Simulation summary

## amorphous SiO2 with 4.1 OH per nm², N atom (in a molecule with no bond to the surface; bonded to 2 C; accepting an H bond from O) of intact adsorbed imidazole, coverage 0.69 per nm²
HSE06 ΔSCF on r2SCAN+rVV10 geometries results
remark: not checked against measurements; one small patch, and a learned potential made the glass; the surface is metastable, as it has a lower form
core-level N 1s binding-energy shift (relative to N bonded to 2 C in gaseous imidazole): 0.27 eV